At the PBE level, Pd2Pt4Ge3 in Amm2 (remark: doubtful: it includes the strain energy of another functional's geometry) shows a ΔE_mix vs. P-62m Pd2Ge and P-62m Pt2Ge of 5.868 meV/atom.